Computed values

GGA-PBEsol run on Rb3MnO4 (rubidium manganese oxide) (I-42m) finished: net magnetization = 0.2 μB per atom
RPA@r²SCAN run on Ti2N2Se (P63/mmc) finished: formation energy per atom = -1.3 eV atom⁻¹